Calculated properties

According to HSE06, a neutral O-site vacancy (V_O) (site 1 of 2) in YScO3 (space group No. 146) (30 atoms per supercell) has a mean radial shift ⟨Δr⟩ of the defect's first neighbours (negative if inward) of 0.036 Å and a displacement d_max of the most displaced host atom of 0.072 Å.

According to r2SCAN, a neutral Cl-on-Pd antisite in K2PdF3Cl (space group Amm2) (28-atom cell) has a mean radial shift ⟨Δr⟩ of the defect's first neighbours (negative if inward) of 0.307 Å and a displacement d_max of the most displaced host atom of 0.649 Å.